compound	symmetry	system	theory	remark	result
hexagonal molybdenum mononitride	P6_3/mmc, hexagonal	neutral point defect Va(Mo) (site 1 of 2), under -0.8% of biaxial strain in the (0001) plane, 32-atom cell	optB88-vdW	-	DOS near E_F (about ±0.4 eV) 0.376 states/eV per atom
trigonal AuGe2SbTe5	P3m1, trigonal	point defect Cd(Sb), 1 in 4	rev-vdW-DF2	-	DOS near E_F (about ±0.4 eV) 0.495 states/eV per atom
diamond-cubic Ge	Fd-3m	As substituting for Ge, 12.5% As	rSCAN	-	DOS near E_F (about ±0.4 eV) 0.299 states/eV per atom
orthorhombic CoPtSi2	Pmc2_1, orthorhombic	point defect In(Si) (next to 4 Co, 2 Pt and 2 Si), 12.5% In	r2SCAN	-	DOS near E_F (about ±0.4 eV) 0.263 states/eV per atom
S4TaW	-	two-dimensional structure	WC	-	DOS near E_F (about ±0.4 eV) 0.409 states/eV per atom
Ti6AlSiC4	P-6m2	neutral H interstitial, 48-atom cell	LDA	-	DOS near E_F (about ±0.4 eV) 0.315 states/eV per atom
monoclinic ordered TiSi0.875Ge0.125	C2/m, monoclinic	point defect Ga(Si) (site 2 of 5), 1 in 14	r2SCAN	-	DOS near E_F (about ±0.4 eV) 0.535 states/eV per atom
trigonal S3SeTaW	P3m1, trigonal	neutral point defect S(W), 24-atom cell	PBE	-	DOS near E_F (about ±0.4 eV) 0.498 states/eV per atom
L12 PbPt3	Pm-3m, cubic	-	r2SCAN	-	DOS near E_F (about ±0.4 eV) 0.286 states/eV per atom
monoclinic Ca2Ge3H2Zn	Pm, monoclinic	point defect Sr(Ca) (site 1 of 2), 1 in 8	PBEsol	-	DOS near E_F (about ±0.4 eV) 0.064 states/eV per atom
rhombohedral C5Ti8	R-3m, rhombohedral	-	PBEsol	-	DOS near E_F (about ±0.4 eV) 0.504 states/eV per atom
TiHf2NbO8	C2/m	neutral O vacancy (next to 1 Hf, 1 Nb and 1 Ti), 36-atom cell	LDA	-	DOS near E_F (about ±0.4 eV) 0.289 states/eV per atom
rhombohedral CGe2Si	R3m, rhombohedral	point defect Al(Si), 1 in 7	LDA	-	DOS near E_F (about ±0.4 eV) 0.186 states/eV per atom
cubic AgCu4Sm	F-43m, cubic	point defect Pb(Ag), 1 in 4	PBEsol	not the ground state; doubtful	DOS near E_F (about ±0.4 eV) 1.420 states/eV per atom; spin polarisation near the Fermi level 68.88 %
monoclinic ordered WSe0.5Te1.5	Pm, monoclinic	-	r²SCAN+D3(BJ)	-	DOS near E_F (about ±0.4 eV) 0.226 states/eV per atom
rhombohedral HfRu	R-3m, rhombohedral	-	r2SCAN	-	DOS near E_F (about ±0.4 eV) 0.214 states/eV per atom
tetragonal vanadium(II) oxide	I4/mmm, tetragonal	point defect Ti(V), 1 in 16	PBE	doubtful	DOS near E_F (about ±0.4 eV) 0.529 states/eV per atom; net spin magnetisation per cell 1.189 μB
trigonal LiS6Ti3	P-3m1, trigonal	point defect Sn(Ti) (site 2 of 2), 1 in 9	vdW-DF-C09	doubtful	DOS near E_F (about ±0.4 eV) 0.344 states/eV per atom
D023 zirconium trialuminide	-	neutral point defect Zr(Al) (site 2 of 3), 32-atom cell	r2SCAN	-	DOS near E_F (about ±0.4 eV) 0.289 states/eV per atom
cubic GePb	F-43m, cubic	-	TPSS	-	DOS near E_F (about ±0.4 eV) 0.171 states/eV per atom
cubic ordered Al0.25Ga0.75As	Pm-3m, cubic	-	PBE	doubtful	DOS near E_F (about ±0.4 eV) 0.469 states/eV per atom
trigonal BaSi2	P-3m1	neutral Ba interstitial, 54-atom cell	r2SCAN	-	DOS near E_F (about ±0.4 eV) 0.347 states/eV per atom
HfMn3Fe3Si4Ge2	P1	-	r2SCAN	not the ground state	DOS near E_F (about ±0.4 eV) 0.497 states/eV per atom; spin polarisation near the Fermi level -9.67 %; maximum local spin moment 2.367 μB
orthorhombic Co2PtSi6	Immm, orthorhombic	neutral point defect Va(Si) (9-fold site), 36-atom cell	PBE	-	DOS near E_F (about ±0.4 eV) 0.350 states/eV per atom
rhombohedral CN6Ti7	R-3m, rhombohedral	point defect Zr(Ti) (site 2 of 4), 14.3% Zr	PBE	-	DOS near E_F (about ±0.4 eV) 0.377 states/eV per atom
cubic elemental potassium	Fm-3m, cubic	-	PBEsol	-	DOS near E_F (about ±0.4 eV) 0.754 states/eV per atom
orthorhombic CoMo2Si8W	Immm, orthorhombic	-	revPBE	-	DOS near E_F (about ±0.4 eV) 0.306 states/eV per atom
trigonal nickel sulphide	P-3m1, trigonal	-	r2SCAN	-	DOS near E_F (about ±0.4 eV) 0.701 states/eV per atom
LaCuSb2	P4/nmm	-	PBEsol	-	DOS near E_F (about ±0.4 eV) 0.291 states/eV per atom
cubic niobium(IV) carbide	F-43m, cubic	neutral point defect H(i), 32-atom cell	PBE	-	DOS near E_F (about ±0.4 eV) 0.477 states/eV per atom
trigonal CN2Zr3	P-3m1, trigonal	-	r2SCAN	-	DOS near E_F (about ±0.4 eV) 0.267 states/eV per atom
L12 Co3Nb	Pm-3m, cubic	point defect Zr(Nb), 1 in 8	PBE	-	DOS near E_F (about ±0.4 eV) 1.054 states/eV per atom